When Ta2CuAl5 in P4/mmm is calculated with DFT (PBEsol), the C33 is 256.5 GPa, the C44 is 97.61 GPa, the ν_H is 0.249, the longitudinal acoustic velocity (polycrystalline average) is 5.799 km s⁻¹, the transverse acoustic velocity v_T in polycrystalline form is 3.351 km s⁻¹ and the Debye temperature from elastic constants is 445.4 K.

We ran r2SCAN meta-GGA on Al2 Nb3 W3 in R32, No. 155 and found that its C33 is 309.1 GPa, its C44 is 104.1 GPa, its ν_H is 0.315, its longitudinal acoustic velocity (polycrystalline average) is 5.412 km s⁻¹, its transverse acoustic velocity v_T in polycrystalline form is 2.814 km s⁻¹ and its Debye temperature from elastic constants is 369.7 K.